compound; symmetry; system; functional; quadrupolar coupling constant of ⁹¹Zr [MHz]; Voronoi atomic spin population ρ [electrons]
monoclinic zirconium oxide; P2_1/c; (C(O) + Ga(Zr)) complex, charge +2, spin 1/2, on the O site with 3 Zr at a mean 2.09 Å, about C1 symmetry, nucleus: Zr with 7 O at 2.05 to 2.30 Å, 3.47 Å from the atom with the most spin; PBEsol on HSE06 geometries; -43.7; 0.014